Computed values

Within r2SCAN meta-GGA, Ba2AlTaO6 (Fm-3m) is found to have a K_0 of 178 GPa. MoZr4 (No. 12) was studied in r2SCAN meta-GGA, where its K_0 equals 104 GPa. Within r2SCAN meta-GGA, Tm8SiP6 (Fm-3m) is found to have a K_0 of 83 GPa. Within r²SCAN+rVV10, La3Bi2Te3 (I4/mmm) is found to have a K_0 of 50 GPa. As4Nb5 (No. 87) was studied in r2SCAN meta-GGA, where its K_0 equals 116 GPa. Within r2SCAN meta-GGA, 2H-LiNbS2 is found to have a K_0 of 87 GPa. ordered SnSb0.5As1.5 (No. 164) was studied in r²SCAN+rVV10, where its K_0 equals 76 GPa. AcBe2O5Sm (No. 5) was studied in r2SCAN meta-GGA, where its K_0 equals 146 GPa. Ge13Os4Re4 (No. 15) was studied in r2SCAN meta-GGA, where its K_0 equals 203 GPa. Within r2SCAN meta-GGA, HgSe3Zn2 (No. 9) is found to have a K_0 of 60 GPa. Within r2SCAN meta-GGA, GeN4TiZn2 (No. 7) is found to have a K_0 of 177 GPa. C5Li (No. 12) was studied in r2SCAN meta-GGA, where its K_0 equals 163 GPa. Within r2SCAN meta-GGA, Al5Hf2Si (No. 115) is found to have a K_0 of 119 GPa. Within r²SCAN+rVV10, KHf2SbS6 (P-31m) is found to have a K_0 of 29 GPa. CoNi2Si6 (No. 15) was studied in GGA-PBEsol, where its K_0 equals 175 GPa. Within r²SCAN+U, MnO6Ta2 (No. 136) is found to have a K_0 of 196 GPa. Within r2SCAN meta-GGA, Al20Li4O31 (No. 1) is found to have a K_0 of 204 GPa. Fe2S4Si (No. 111) was studied in r2SCAN meta-GGA, where its K_0 equals 51 GPa. Within r²SCAN+U, CaMn3O4 (No. 221) is found to have a K_0 of 147 GPa. Within r²SCAN+rVV10, Li2N3Zr2 (No. 166) is found to have a K_0 of 172 GPa. Au3Pd2 (No. 12) was studied in r2SCAN meta-GGA, where its K_0 equals 166 GPa. In experiments on O2Ti (phase not stated), the bulk modulus is 214 GPa (adiabatic). Within r2SCAN meta-GGA, fluorite O2Ti is found to have a K_0 of 276 GPa. Al4FeO8Zn (No. 216) was studied in r²SCAN+U, where its K_0 equals 209 GPa. Al2BeP4Sn (No. 82) was studied in r2SCAN meta-GGA, where its K_0 equals 84 GPa. Within r2SCAN meta-GGA, Y2H3F (Pn-3m) is found to have a K_0 of 93 GPa. Within r²SCAN+rVV10, CuAu2TaTe4 (P-42m) is found to have a K_0 of 35 GPa. Within r2SCAN meta-GGA, CaI3Na (No. 148) is found to have a K_0 of 17 GPa. Within r2SCAN meta-GGA, B3Sc4Se3Si3Zr2 (No. 189) is found to have a K_0 of 133 GPa. Within r²SCAN+U, Co3Cu13Mg6O26RhSb3 (No. 5) is found to have a K_0 of 147 GPa. Within r²SCAN+rVV10, AgBa8P5 (No. 17) is found to have a K_0 of 34 GPa. ordered Ga0.25Al0.75As (No. 215) was studied in r2SCAN meta-GGA, where its K_0 equals 75 GPa. Within r2SCAN meta-GGA, CaGePt (No. 198) is found to have a K_0 of 82 GPa.